When the reaction iPr-dad* → 2 CH3CH(CH3)NCH* on Al/Co-terminated CoAl(110) (iPr-dad: 1,4-diisopropyl-1,4-diazabutadiene) is calculated with rev-vdW-DF2, the stretched C–C distance of the dissociating bond in the transition state is 1.79 Å, the TS imaginary mode frequency with a frozen slab (absolute value) is 512 cm^-1, the transition-state net Bader charge of the adsorbate is -1.76 e and the E_ZPE(TS) − E_ZPE(IS) is -0.05 eV.
We ran rev-vdW-DF2 on the reaction CHC(O)CHCO* → OCCHCO* + CH* on Co(0001) and found that its stretched C–C distance of the dissociating bond in the transition state is 1.80 Å, its TS imaginary mode frequency with a frozen slab (absolute value) is 321 cm^-1, its transition-state net Bader charge of the adsorbate is -1.53 e and its E_ZPE(TS) − E_ZPE(IS) is -0.04 eV.
We ran rev-vdW-DF2 on the reaction cyclo[CCHCHCHCHCH]* → CHCHCHCHCHC* on Ru/Si-terminated CsCl-type RuSi(110) and found that its stretched C–C distance of the dissociating bond in the transition state is 2.20 Å, its TS imaginary mode frequency with a frozen slab (absolute value) is 260 cm^-1, its transition-state net Bader charge of the adsorbate is -1.16 e and its E_ZPE(TS) − E_ZPE(IS) is -0.08 eV.
When the decomposition of a surface-bound C6 chain to 2 CCC adsorbates on the (110) surface of molybdenum (chain-C6: a chain of bare carbon atoms) is calculated with rev-vdW-DF2, the stretched C–C distance of the dissociating bond in the transition state is 2.03 Å, the TS imaginary mode frequency with a frozen slab (absolute value) is 232 cm^-1, the transition-state net Bader charge of the adsorbate is -3.32 e and the E_ZPE(TS) − E_ZPE(IS) is -0.08 eV.
When CCHCHCC(C)O(a) → CCHCHC(a) + CCO(a) on the iridium (111) surface is calculated with rev-vdW-DF2, the stretched C–C distance of the dissociating bond in the transition state is 1.98 Å, the TS imaginary mode frequency with a frozen slab (absolute value) is 480 cm^-1, the transition-state net Bader charge of the adsorbate is -1.00 e and the E_ZPE(TS) − E_ZPE(IS) is -0.08 eV.
We ran rev-vdW-DF2 on the reaction cyclo[CCHCHCHCHCH]* → CHCHCHCHCHC* on N/Ti-terminated TiN(100) and found that its stretched C–C distance of the dissociating bond in the transition state is 2.35 Å, its TS imaginary mode frequency with a frozen slab (absolute value) is 294 cm^-1, its transition-state net Bader charge of the adsorbate is -0.70 e and its E_ZPE(TS) − E_ZPE(IS) is -0.11 eV.
We ran rev-vdW-DF2 on the surface reaction chain-C6(ads) → CCCC(ads) + C2(ads) on Ru(0001) (chain-C6: a chain of bare carbon atoms) and found that its stretched C–C distance of the dissociating bond in the transition state is 2.02 Å, its TS imaginary mode frequency with a frozen slab (absolute value) is 366 cm^-1, its transition-state net Bader charge of the adsorbate is -1.87 e and its E_ZPE(TS) − E_ZPE(IS) is -0.05 eV.
We ran rev-vdW-DF2 on splitting of CHCHCC* into C2H2* + C2* on the mixed aluminum/rhodium-terminated RhAl(110) surface and found that its stretched C–C distance of the dissociating bond in the transition state is 1.95 Å, its TS imaginary mode frequency with a frozen slab (absolute value) is 326 cm^-1, its transition-state net Bader charge of the adsorbate is -2.37 e and its E_ZPE(TS) − E_ZPE(IS) is -0.07 eV.